First-principles data

Calculations on B–SH bond cleavage in gas-phase B(SH) with r2SCAN-D4//ωB97X-D3(BJ) (remark: not checked against measurements) yield a 0 K bond dissociation energy of 4.07 eV.